First-principles data

compound	space group	system	method	reflectance at 589 nm [%]	refractive index at 589 nm	extinction coefficient at 589 nm	refractive index at 193 nm	extinction coefficient at 193 nm
trigonal IrLaO$_{6}$Sb	P312	(0001) in-plane biaxial strain of -4.5%, no out-of-plane cell relaxation	r²SCAN	13.72	2.177	0.008	2.900	1.070
hexagonal CaGeHg	P6$_{3}$/mmc	-	GGA-PBEsol	65.56	3.241	4.433	0.893	1.862